First-principles data

Within DFT (PBEsol), Sr₂Fe₃O₅ (Cmmm, No. 65) (remark: doubtful) is found to have a lowest optical phonon at the zone centre (negative if imaginary) of 81.36 cm⁻¹. Within DFT (PBEsol), In₂GeTe (I-42d, No. 122) (+1.6% biaxial strain in the (001) plane) is found to have a lowest optical phonon at the zone centre (negative if imaginary) of 38.33 cm⁻¹. When InP (F-43m) is measured, the thermal conductivity is 0.68 W/(cm K) (300 K, n-type). When unstrained InP (cubic, F-43m) is measured, the thermal conductivity is 70 W/(m K). Within PET-MAD-S 1.6 (machine-learned potential), WZ InP (+1.5% uniaxial strain along [1-100]) is found to have a lowest optical phonon at the zone centre (negative if imaginary) of 54.24 cm⁻¹, a mean lattice thermal conductivity at 300 K of 65.06 W/(m K), a lattice thermal conductivity across the c axis at 300 K of 65.43 W/(m K), a lattice thermal conductivity along the c axis at 300 K of 64.31 W/(m K) and a mean lattice thermal conductivity at 300 K with a single isotope of each element of 65.52 W/(m K). Within hybrid DFT (HSE06), W₂Co₃Al (Cmmm, No. 65) (-3.6% biaxial strain in the (001) plane) is found to have a lowest optical phonon at the zone centre (negative if imaginary) of 49.72 cm⁻¹. Within DFT (r2SCAN), tetragonal MoGe₂ (-0.8% uniaxial strain along [001]) is found to have a lowest optical phonon at the zone centre (negative if imaginary) of 189.2 cm⁻¹. Within MACE-MPA-0+D3(BJ) (machine-learned potential), ordered Zr₀.₅Ti₀.₅Se₂Br₂ (C2, No. 5) is found to have a lowest optical phonon at the zone centre (negative if imaginary) of 56.99 cm⁻¹. ZnTeO4 (P2/c) (at 8 GPa) was studied in PET-OMat-S+D3(BJ) (machine-learned potential), where its lowest optical phonon at the zone centre (negative if imaginary) equals 133.6 cm⁻¹. RhIrNi₂Al₄ (Pmm2, No. 25) was studied in MACE-MPA-0 (machine-learned potential), where its lowest optical phonon at the zone centre (negative if imaginary) equals 81.07 cm⁻¹. RbTlPdF₃Br (Pm, No. 6) (-2% biaxial strain in the (001) plane) was studied in DFT (r2SCAN), where its lowest optical phonon at the zone centre (negative if imaginary) equals 35.08 cm⁻¹, its mean electronic relative permittivity equals 3.266 and its long-wavelength refractive index (mean over directions) equals 1.807. ZrTa₂AlC₂ (P6₃mc, No. 186) was studied in MACE-MPA-0 (machine-learned potential), where its lowest optical phonon at the zone centre (negative if imaginary) equals 44.12 cm⁻¹. Within PET-MAD-S 1.6 (machine-learned potential), ordered K₀.₅Na₀.₅SnCl₃ (R3, No. 146) is found to have a lowest optical phonon at the zone centre (negative if imaginary) of 44.41 cm⁻¹. Ti2Co2Cu (Immm) (on the lattice of Ti2Co2Al) was studied in EAM (force field) (remark: doubtful: it relaxed to a cell whose proportions differ from the given one's by over 8%), where its lowest optical phonon at the zone centre (negative if imaginary) equals -76.68 cm⁻¹. Cd3Zn3S4Se2 (P3m1) was studied in MACE-MPA-0 (machine-learned potential), where its lowest optical phonon at the zone centre (negative if imaginary) equals 26.62 cm⁻¹. tetragonal YNbO₄ was studied in r²SCAN+D3(BJ), where its lowest optical phonon at the zone centre (negative if imaginary) equals 109.8 cm⁻¹, its mean electronic relative permittivity equals 4.445, its long-wavelength refractive index (mean over directions) equals 2.108 and its birefringence (extraordinary less ordinary index) equals -0.063. V₃Al (P4/mmm, No. 123) was studied in DFT (r2SCAN), where its lowest optical phonon at the zone centre (negative if imaginary) equals 185.5 cm⁻¹. LaMo₂Si₂C (P4/mmm, No. 123) (+1.6% uniaxial strain along [110]) was studied in hybrid DFT (HSE06), where its lowest optical phonon at the zone centre (negative if imaginary) equals 121.8 cm⁻¹. Within Tersoff (force field), wurtzite GaN (P6₃mc, No. 186) (+3% biaxial strain in the (10-10) plane) is found to have a lowest optical phonon at the zone centre (negative if imaginary) of 154.7 cm⁻¹. Within HISS, HfZr2Ni (P4/mmm) (on the lattice of HfZr2Pd) is found to have a lowest optical phonon at the zone centre (negative if imaginary) of 84.81 cm⁻¹. Within GAM, Pd₄Au₄Ge (I4/mmm, No. 139) is found to have a lowest optical phonon at the zone centre (negative if imaginary) of 80.89 cm⁻¹. Within DFT (PBEsol), Zn2PN3 (Cmc21) (-1% biaxial strain in the (010) plane) is found to have a lowest optical phonon at the zone centre (negative if imaginary) of 127.1 cm⁻¹, a mean electronic relative permittivity of 5.440 and a long-wavelength refractive index (mean over directions) of 2.332. RuCo₃ (R-3m, No. 166) was studied in DFT (r2SCAN), where its lowest optical phonon at the zone centre (negative if imaginary) equals 101.3 cm⁻¹. GaAl₄N₂As₃ (R3m, No. 160) was studied in DFT (PBEsol), where its lowest optical phonon at the zone centre (negative if imaginary) equals 45.74 cm⁻¹. ScCuSi (P6₃/mmc, No. 194) (+1.6% biaxial strain in the (0001) plane, other dimensions held) was studied in DFT (PBEsol), where its lowest optical phonon at the zone centre (negative if imaginary) equals -165.1 cm⁻¹. Within DFT (r2SCAN), InScO2 (R-3m) is found to have a lowest optical phonon at the zone centre (negative if imaginary) of 111.7 cm⁻¹.